orthorhombic In4S3 (Pnnm); r²SCAN+rVV10; energy above the convex hull 21 meV per atom; cohesion energy 3.42 eV atom⁻¹; theoretical density 5.20 g/cm³
Ti3Ir2CuGaAl2 (Amm2); DFT (r2SCAN); minimum Cu–Al interatomic distance 2.47 angstrom; minimum Cu–Ga interatomic distance 2.48 angstrom; minimum Ir–Al interatomic distance 2.61 angstrom; minimum Ti–Ir interatomic distance 2.67 angstrom
tetragonal V2RuRh9 (P4/mmm); DFT (r2SCAN); average volume per atom 13.5 Å^3/atom
monoclinic Rb3Ca2NpS6 (C2/m); r²SCAN+rVV10 shifted to the HSE06 gap; calculated absorption edge offset above E_g 0.16 eV; direct absorption onset at α = 10 μm⁻¹ 2.78 eV; linear absorption coefficient (direct transitions, 589 nm) 1.8 per μm; ideal solar conversion efficiency of a 0.5 micron thick PV cell without phonon-assisted absorption 16.6 %
CsZnPuCl6 (P312); r²SCAN+rVV10 shifted to the HSE06 gap; long-wavelength index of refraction 1.62; clamped-ion dielectric permittivity ε(∞) 2.61; refractive index at a wavelength of 589 nm 1.63; long-wavelength birefringence 0.026; birefringence value (Δn) at λ = 589 nm 0.029; Abbe number 51
K3Pu2ZrSe6 (C2/m); r²SCAN+rVV10; Pu 6d PDOS at E_F (states/eV/Pu atom) 0.19; Pu 5f PDOS at E_F (states/eV/Pu atom) 1.76; Zr 4d PDOS at E_F (states/eV/Zr atom) 1.21; Se 4p PDOS at E_F (states/eV/Se atom) 0.041
monoclinic LiSrB3S6 (Cc); DFT (r2SCAN); splitting of the top two valence bands 0.06 eV
Ni (Fm-3m); DFT (r2SCAN); net magnetization 0.82 T; spin polarisation at the Fermi level -76 % [lab value: saturation magnetisation 0.63 T (0 K)]
tetragonal CdIn2GeN4 (I-42m); DFT (r2SCAN); number of 4s electrons per germanium atom in filled states 0.9; VBM-referenced center of mass of the occupied Ge 4s partial DOS -10.20 eV; number of 4p electrons per germanium atom in filled states 1.2; VBM-referenced center of mass of the occupied Ge 4p partial DOS -3.74 eV; number of 2p electrons per nitrogen atom in filled states 4.3; VBM-referenced center of mass of the occupied N 2p partial DOS -2.43 eV
CuAuF4 (I4/mcm); hybrid DFT (HSE06); calculated smallest direct gap 0.19 eV
Y5AsTe5 (C2/m); r²SCAN+rVV10; average volume per atom 30.3 Å^3/atom
K3PaNb2O9 (P-3m1); DFT (r2SCAN); number of 3p electrons per potassium atom in filled states 6.0; VBM-referenced center of mass of the occupied K 3p partial DOS -11.44 eV; number of 6d electrons per protactinium atom in filled states 1.7; VBM-referenced center of mass of the occupied Pa 6d partial DOS -2.89 eV; number of 5f electrons per protactinium atom in filled states 1.5; VBM-referenced center of mass of the occupied Pa 5f partial DOS -1.74 eV
cubic YbSiO3 (Pm-3m); DFT (r2SCAN); small-sphere absorption in water over the 400–700 nm range 4.0 μm²/μm³; small-sphere absorption in water over the 700–1350 nm range 1.6 μm²/μm³
monoclinic Pd6CuGa5 (P2/m); DFT (r2SCAN); bare Drude plasma energy 7.06 eV; lowest unscreened intraband plasma energy over electric-field directions 6.90 eV; lowest-energy plasmon 13.41 eV; plasmonic quality factor −ε_1/ε_2 at 633 nm 1.1; solar absorptance at zero transmittance 29 %; luminous transmittance of a 10 nm thick film 51 %
rhombohedral RbPd2S3 (R-3m); r²SCAN shifted to the HSE06 gap; ordinary refractive index at 589 nm 4.73; c-axis refractive index at 589 nm 2.80
K2BiAlTe4 (I-42m); r²SCAN+rVV10; ab-plane effective electron mass 0.71 m_0; electron effective mass along c 0.25 m_0